Calculated properties

ordered Hf0.75Zr0.25O2 (P-4m2, tetragonal), -2% biaxial strain parallel to (110) by HSE06@PBE -> calculated band gap 6.22 eV
TiCo (Pm-3m) by HSE12s (remark: doubtful) -> calculated band gap 0.00 eV [experiment: band gap 0 eV (a metal, no gap)]
sodium cyanamide (Na2CN2) (C2/m, monoclinic) by r2SCAN meta-GGA -> hole mass (harmonic mean over directions) 2.535 m_e
MoNb6Os (Pmmm, orthorhombic) by MACE-MPA-0 (machine-learned potential) -> formation energy -0.15 eV per atom